Computed values

formula  symmetry  case  functional  remark  specific surface energy [J m⁻²]
triclinic W4Cu2O13  P-1, no. 2  (1 0 1) slab  DFT-r2SCAN  perhaps lowered by a distortion  0.51